{"compound": "K6Ag6BrF23", "space_group": "Fmm2", "method": "DFT (r2SCAN)", "ΔH_f [eV atom⁻¹]": -1.9}
{"compound": "CdAu2GeTe4", "space_group": "I-4", "method": "r2SCAN+rVV10", "ΔH_f [eV atom⁻¹]": -0.1}
{"compound": "Hg4ThSe7", "space_group": "C2, #5", "method": "r2SCAN+rVV10", "ΔH_f [eV atom⁻¹]": -0.6}
{"compound": "Y2BiNiO6", "space_group": "P1, #1", "method": "r2SCAN+U+rVV10", "ΔH_f [eV atom⁻¹]": -2.5}
{"compound": "CsAu", "space_group": "P6_3/mmc, #194", "method": "DFT (r2SCAN)", "ΔH_f [eV atom⁻¹]": -0.2}
{"compound": "Cu3InO6", "space_group": "P2/m, #10", "method": "DFT (r2SCAN)", "ΔH_f [eV atom⁻¹]": -0.8}
{"compound": "Mo2S5", "space_group": "P1, #1", "method": "r2SCAN+rVV10", "ΔH_f [eV atom⁻¹]": -0.8}
{"compound": "YZr4O3N3I4", "space_group": "Pmm2, #25", "method": "r2SCAN+rVV10", "ΔH_f [eV atom⁻¹]": -2.3}
{"compound": "Sn2VO4F", "space_group": "P2_1/c, #14", "method": "r2SCAN+rVV10", "ΔH_f [eV atom⁻¹]": -2.2}
{"compound": "CaMnAl2O6", "space_group": "P3_112, #151", "method": "r2SCAN+U", "ΔH_f [eV atom⁻¹]": -3.0}
{"compound": "MnIn", "space_group": "P4/mmm, #123", "method": "DFT (r2SCAN)", "ΔH_f [eV atom⁻¹]": 0.0}
{"compound": "corundum-type Ga2O3", "method": "r2SCAN+rVV10", "ΔH_f [eV atom⁻¹]": -2.1, "measured": "Ga2O3 (C2/m): formation enthalpy -1089 kJ/mol (298.15 K)"}
{"compound": "Mg2ScCr3O6(CO3)2", "space_group": "P1, #1", "method": "DFT (r2SCAN)", "ΔH_f [eV atom⁻¹]": -2.4}
{"compound": "Ru2O2(SO4)", "space_group": "P2_1/c, #14", "method": "r2SCAN+U", "ΔH_f [eV atom⁻¹]": -1.1}
{"compound": "Al2HfS5", "space_group": "P-3m1, #164", "method": "r2SCAN+rVV10", "ΔH_f [eV atom⁻¹]": -1.4}
{"compound": "ZrZnBi2", "space_group": "Pmmn, #59", "method": "r2SCAN+rVV10", "ΔH_f [eV atom⁻¹]": -0.3}
{"compound": "ThPt3B2", "space_group": "Cmmm, #65", "system": "treated as non-magnetic", "method": "DFT (r2SCAN)", "ΔH_f [eV atom⁻¹]": -0.5}
{"compound": "NiZnP2", "space_group": "Cmcm, #63", "method": "DFT (r2SCAN)", "ΔH_f [eV atom⁻¹]": -0.3}
{"compound": "half-Heusler FeNiSb", "method": "DFT (r2SCAN)", "ΔH_f [eV atom⁻¹]": -0.1}
{"compound": "YSc(BO3)2", "space_group": "R-3, #148", "method": "DFT (r2SCAN)", "ΔH_f [eV atom⁻¹]": -3.3}
{"compound": "Cu3Co9O16", "space_group": "P-4, #81", "method": "r2SCAN+U", "ΔH_f [eV atom⁻¹]": -1.1}
{"compound": "AuF3", "space_group": "P-1, #2", "system": "treated as non-magnetic", "method": "r2SCAN+rVV10", "ΔH_f [eV atom⁻¹]": -1.2, "measured": "AuF3 (P6122): formation enthalpy -86.9 kcal/mol (single crystal, 298 K)"}
{"compound": "ZnRu2O5", "space_group": "Pmn2_1, #31", "method": "DFT (r2SCAN)", "ΔH_f [eV atom⁻¹]": -1.3}
{"compound": "GeTa2Te6", "space_group": "C2/m, #12", "method": "r2SCAN+rVV10", "ΔH_f [eV atom⁻¹]": -0.2}